GGA-PBEsol gives Ta6W5Co in Immm an average volume per atom of 16.1 A^3/atom.